Calculated properties

crystal	symmetry	method	remark	formation energy [eV/atom]	experiment
InPd<sub>5</sub>Co<sub>4</sub>	P4/mmm	MACE-MPA-0 (machine-learned potential)	-	0.03	-
NiCoRuV	Pmmm	DFT (LDA)	-	-0.21	-
SbGaO<sub>2</sub>S	P4mm	MS1	-	-1.16	-
FeIrPtGa	F-43m	DFT-HSE06	-	-0.49	-
RuPt<sub>5</sub>	Cmmm	DFT-PBEsol	-	0.02	-
CsAsCl<sub>6</sub>	F-43m	MS-B86bl	-	-0.86	-
ZnHgCd<sub>2</sub>SeTe<sub>3</sub>	Pmm2	PET-OMat-S (machine-learned potential)	-	-0.41	-
C<sub>8</sub>H<sub>7</sub>SbSe<sub>2</sub>	P2<sub>1</sub>	rVV10	-	0.18	-
Cu<sub>6</sub>AgNi	P2/m	DFT-HSE06	-	0.08	-
copper(II) sulfide	C2/m	RPA@r2SCAN	-	-0.25	CuS (P63/mmc): formation enthalpy -0.275 eV/atom (298 K)
PbZnSSe	P63mc	DFT-r2SCAN	-	-0.62	-
RhCuF6	Cm	rVV10	doubtful	-1.56	-
Hf3Cu	Pm-3m	optB88-vdW	-	0.07	-
Sn2SbTeSe3	C2	vdW-DF-C09	doubtful: it includes the strain energy of another functional's geometry	-0.29	-
GePbC	P-3m1	r2SCAN+rVV10	-	0.82	-
Ba<sub>3</sub>GeBr<sub>2</sub>	Immm	DFT-r2SCAN	-	-1.68	-
Sc3O4Br	P4/mmm	MACE-MPA-0 (machine-learned potential)	-	-3.23	-
Sc<sub>3</sub>BN<sub>4</sub>	P-6m2	RPA@r2SCAN	-	-1.00	-
In<sub>4</sub>Ti<sub>5</sub>Ge	P4/mmm	WC	doubtful: it includes the strain energy of another functional's geometry	-0.28	-
Ir<sub>3</sub>Fe<sub>13</sub>	P4/mmm	SevenNet-l3i5 (machine-learned potential)	-	-0.02	-
TiSTe	P2/m	rVV10	-	-1.04	-
Fr2NaLiS2	P-4m2	DFT-r2SCAN	-	-1.27	-
Pd<sub>5</sub>Pt	C2/m	MACE-MPA-0 (machine-learned potential)	-	-0.02	-
NaMgAsO4	I-4	TM	-	-1.95	-